## amorphous In-Zn oxide (In:Zn = 2:1), In atom (neighbours O at 2.06, 2.10, 2.16 and 2.20 Å; H at 1.92 Å; nearest metal Zn at 2.93 Å; 1.92 Å from the defect) at an O vacancy holding one H (charge +1; as H on metal; the missing O was bonded to 3 In and 1 Zn; nearest metals In at 2.1 Å, Zn at 2.4 Å, In at 2.6 Å, In at 2.7 Å and In at 3.0 Å)
HSE06 ΔSCF on r²SCAN geometries results
remark: not checked against measurements; a learned potential made the glass; includes a lasting rearrangement of the glass; without the cell's charged background, about 0.2 eV higher per unit of positive charge
core-level In 3d binding-energy shift (relative to its element's mean in the defect-free film): 0.15 eV

## a-In2O3, In atom (with a share of the trapped electrons; neighbours O at 2.14, 2.22, 2.22 and 2.29 Å; nearest metal In at 3.04 Å; 1.91 Å from the defect) at an O vacancy (charge 0; the missing O was bonded to 4 In; nearest metals In at 1.9 Å, In at 2.0 Å, In at 2.4 Å, In at 2.5 Å and In at 3.6 Å)
HSE06 ΔSCF on r²SCAN geometries results
remark: not checked against measurements; a learned potential made the glass; it may ionize in a larger cell
core-level In 3d binding-energy shift (relative to its element's mean in the defect-free film): -0.43 eV

## amorphous oxide with a metal composition of In:Ga:Zn = 10:1:1, In atom (neighbours O at 2.08, 2.12, 2.13 and 2.25 Å; H at 1.76 Å; nearest metal In at 3.14 Å; 1.76 Å from the defect) at an O vacancy holding one H (charge +1; as H on metal; the missing O was bonded to 2 In and 1 Ga; nearest metals In at 1.8 Å, In at 2.2 Å, Ga at 2.8 Å, In at 3.2 Å and In at 3.6 Å)
HSE06 ΔSCF on r²SCAN geometries results
remark: not checked against measurements; a learned potential made the glass; without the cell's charged background, about 0.2 eV higher per unit of positive charge
core-level In 3d binding-energy shift (relative to its element's mean in the defect-free film): 0.38 eV

## amorphous oxide with a metal composition of In:Ga:Zn = 2:1:3, In atom (neighbours O at 2.10, 2.10, 2.11, 2.14 and 2.28 Å; nearest metal In at 3.11 Å; 2.84 Å from the defect) at an O vacancy (charge +2; the missing O was bonded to 2 In and 1 Zn; nearest metals Zn at 2.3 Å, In at 2.3 Å, In at 2.8 Å, In at 3.1 Å and In at 3.2 Å)
HSE06 ΔSCF on r²SCAN geometries results
remark: not checked against measurements; a learned potential made the glass; without the cell's charged background, about 0.2 eV higher per unit of positive charge
core-level In 3d binding-energy shift (relative to its element's mean in the defect-free film): 0.37 eV